Calculated properties

gaseous CoH(PF3)4 (10 Pa in a N2 background of 100 Pa) was studied in unimolecular rate theory on CCSD(T)//PBE0-D3(BJ) (remark: the same calculation in ωB97M-V missed its lab check on main-group rates), where its log10 of the upper limit to the total single-step unimolecular decomposition rate in s⁻¹ at 200 °C equals -2.4 and its log10 of the upper limit to the total single-step unimolecular decomposition rate in s⁻¹ at 300 °C equals 1.6.